Ca<sub>2</sub>NiAtO<sub>6</sub> (space group P2<sub>1</sub>/c, no. 14) by r2SCAN+U -> density of states at the Fermi energy including spin-orbit interaction 0.05 per eV per atom